Computed values

At the RPBE//rev-vdW-DF2 level, the reaction Ti(N(CH3)2)Cp(NH)* → Ti(HN(CH3)2)CpN* on N/Ti-terminated TiN(100) (remark: further bonds break past the saddle) shows an activation barrier from the adsorbed reactant of 2.33 eV.

At the PBE0-D3(BJ) level, the gas-phase reaction Al(acac)I2 → Al(CH3)I2 + CH3C(O)CHCO (acac: acetylacetonate) (remark: a bond opens before this saddle, over an unknown barrier) shows a magnitude of the transition state's imaginary frequency of 321 cm-1, a C-C distance in the transition state (breaking bond) of 2.162 Å, a Al-O distance in the transition state (breaking bond) of 1.803 Å and a Al-C distance in the transition state (forming bond) of 2.051 Å.

At the HSE06 on r²SCAN+rVV10 geometries level, ZrO2 (Pca2₁) ((001) orientation, -3% biaxial strain, uniform P reversal, +P → tetragonal → -P) (remark: not checked against measurements) shows a switching barrier of 43.9 meV per formula unit.

At the PBE0-D3(BJ)/SMD//B3LYP-D4 level, the scission of the Si-N bond of Si(NHSiH3)(OH)2-NHSiH3 (a Si3N4 model cluster) by OH⁻ in aqueous solution (microsolvated by 3 extra waters, 1 mol/L etchant, associative route) (remark: this method missed its lab check; ωB97M-V's Si-N barriers are far below those from measured etch rates) shows a Gibbs energy barrier at 25 °C (largest rise from the reactants or any minimum reached first) of 70.2 kJ/mol and a log10 of the Eyring rate per bond in s⁻¹ (25 °C, 1 mol/L of etchant) of 0.5.